We ran vdW-DF3-opt2 on Si₃GeSn₂ (P3m1) (-0.75% (0001) biaxial strain) and found that its density of states within about 0.2 eV of the Fermi energy is 0.028 states/eV per atom, its energy difference ΔE with respect to the unstrained lattice is 1.405 meV/atom and its mean in-plane stress (negative in compression) is -1.083 GPa.
We ran HSE06+D3(BJ) on ordered SnS₁.₅Se₀.₅ (P-1) (+1.6% (100) biaxial strain) and found that its computed band gap is 1.36 eV.
When the cobalt iodide CoI₃ (R-3) (at 3 gigapascals) is calculated with OFR2, the computed smallest valence-to-conduction band gap at the same k-point is 0.834 eV.
We ran HSE on MgHgSnPbP₄ (I-4) and found that its average volume per atom is 25.8 Å^3/atom.
When AgSn2 (I4/mcm) is calculated with HSE12, the lowest zone-center optical phonon frequency (negative if imaginary) is 34.45 1/cm.
When Ba2AuO2F (R-3m) is calculated with r²SCAN, the crystallographic density D_x is 6.491 g/cc, the ⟨d_NN⟩ is 2.341 Å, the unit-cell parameter a is 4.289 Å and the average of the 2 shortest interatomic distances from the Au site is 2.002 Å.
We ran GGA-PBEsol on TaRh₂Ga intermetallic (P4/mmm) and found that its elastic-constant Debye temperature T_D is 391.0 K.
We ran r²SCAN on MnAgZnIn intermetallic (P4mm) (uniaxial strain ε = -1.5% along [110]) and found that its average volume per atom is 16.8 Å^3/atom.